{"formula": "ordered W₀.₇₅Mo₀.₂₅C", "sg": "P6̄m2", "xc": "DFT-PBEsol", "N(E) within ~0.2 eV of EF [states/eV per atom]": 0.164, "VRH shear modulus G [GPa]": 288.1, "VRH Young's modulus [GPa]": 697.2, "elastic stiffness coefficient c11 [GPa]": 718.5, "elastic stiffness coefficient c12 [GPa]": 234.7, "elastic stiffness coefficient c13 [GPa]": 187.8}
{"formula": "MgZrIrIn", "sg": "F-43m", "xc": "DFT-PBEsol", "E_f [eV per atom]": -0.50}
{"formula": "Ca₂LaNbO₆", "sg": "R3", "case": "at p = 8 GPa", "xc": "DFT-PBEsol", "average volume per atom [Å³ per atom]": 13.3}
{"formula": "Ti₂MoSb", "sg": "P4/mmm", "xc": "DFT-r2SCAN", "calculated density [g/cm3]": 7.540, "avg. NN distance rNN [Å]": 2.797, "lattice parameter along the a axis [Å]": 3.443, "unit-cell edge length c [Å]": 5.825, "⟨d⟩ from the Mo site to its 10 NNs [Å]": 2.820}
{"formula": "BeZnS2", "sg": "Cm", "xc": "DFT-r2SCAN", "electron band mass [m_e]": 0.40}
{"formula": "SrPt₂Ag₃", "sg": "P6/mmm", "xc": "DFT-PBEsol", "compression modulus [GPa]": 112}
{"formula": "SrLaIr", "sg": "Cmcm", "xc": "DFT-PBEsol", "lowest Γ-point phonon frequency excluding acoustic modes (imaginary reported as negative) [cm^-1]": 26.64}
{"formula": "LiAgTa₂Se₆", "sg": "R3", "xc": "DFT-r2SCAN", "electron band mass [m_e]": 0.51}
{"formula": "CsRbCa₂Bi₂", "sg": "P4mm", "xc": "r²SCAN+SOC", "E_f [eV per atom]": -0.89}
{"formula": "La6Al2CO", "sg": "Fm-3m", "xc": "HSEsol", "N(E) within ~0.4 eV of EF [states/eV per atom]": 0.401}
{"formula": "CsZnAs", "sg": "P-6m2", "xc": "PBEsol+D3(BJ)+SOC", "computed smallest direct gap [eV]": 0.240}
{"formula": "ZrWSn₂Se₃S₅", "sg": "P1", "xc": "r²SCAN+D3(BJ)-ATM", "N(E) within ~0.4 eV of EF [states/eV per atom]": 0.364}
{"formula": "NiCuIn₄", "sg": "P4/mmm", "case": "in the NiAuIn₄ lattice", "xc": "DFT-HSE06", "lowest Γ-point phonon frequency excluding acoustic modes (imaginary reported as negative) [cm^-1]": 62.76}
{"formula": "AuCuAl₂O₄", "sg": "P6̄m2", "case": "in the AuCuGa₂O₄ lattice", "xc": "LAK", "computed band gap Eg [eV]": 1.31}
{"formula": "RhCuAs", "sg": "F4̄3m", "xc": "DFT-PBEsol", "average volume per atom [Å³ per atom]": 15.0}
{"formula": "Y₂Pt₃PdSi₂", "sg": "P3m1", "case": "in the Y₂Pt₃PdGa₂ lattice", "xc": "TM", "computed band gap Eg [eV]": 0.00}